Simulation summary

| Compound | Space group | System | Functional | Remark | Result |
|---|---|---|---|---|---|
| gas-phase reaction HN(CH3)2 + cyclo[NHSiH2NHSiH2] → CH3N(CH3)SiH2NHSiH2NH2 | - | second reactant: a molecular model of a silazane ring of two Si; surface modeled: silicon nitride | transition-state theory with Eckart tunneling on ωB97M-V//ωB97X-D3(BJ) | not checked against measurements; a structure keeps a stray imaginary mode | log₁₀ reaction probability per collision (100 °C, high-pressure limit) -10.5; log₁₀ reaction probability per collision (200 °C, high-pressure limit) -9.4; log₁₀ reaction probability per collision (300 °C, high-pressure limit) -8.7; log₁₀ reaction probability per collision (400 °C, high-pressure limit) -8.1 |
| ordered Hf0.5Zr0.5O2 | Pc | C-N pair (C_O–N_O), chemically ordered alloy, most stable configuration at every charge state | r2SCAN | not checked against measurements | lowest of the three principal elastic dipole components, charge +1, Fermi level pinned to the VBM (positive = lattice dilation) -7.1 eV; second-largest principal value of the elastic dipole tensor Pij at q = +1 with the Fermi level at the valence band edge (positive sign for expansion) 10.4 eV; largest principal value of the elastic dipole tensor in charge state +1 with the Fermi level at the VBM (positive for lattice expansion) 19.2 eV |
| trivalent carbon defect bonded to three silicon atoms near the interface of SiO2 on the polar faces of 4H-SiC | - | 0.8 Å into the 4H-SiC from interface 2, the C face, (000-1), of 4H-SiC against SiO2, total charge 0, reaction: C-H + H′2 → C-H′ + HH′ | r²SCAN + transition-state theory with a kT/h prefactor | one path at one site in one model; the same calculation in HSE06 missed its lab check | log₁₀ of the forward reaction rate (s⁻¹) including zero-point energy at 125 °C -32.1; log₁₀ of the forward reaction rate (s⁻¹) including zero-point energy at 400 °C -13.5; log10(k_rev/s⁻¹) with zero-point energy correction at 125 °C -32.2; log10(k_rev/s⁻¹) with zero-point energy correction at 400 °C -13.5 |
| carbon–molybdenum neutral-atom pair in isolation | - | lowest electronic state found, relative to the separated-atom limit | scalar-relativistic ωB97M-V | not checked against measurements | interaction potential at an internuclear distance of 1.5 Å -4.262 eV |